DFT results

substitutional Ag at a lattice site 1.9 Å below the ferromagnetic Co(0001) surface | rev-vdW-DF2 (remark: this method missed its lab check on pure metals) | reaction energy for substituting Ag for Co, consuming solid Ag and forming ferromagnetic solid Co: 1.71 eV | seg. energy (ref. like site at depth 4.0 Å, negative favors this site): 0.12 eV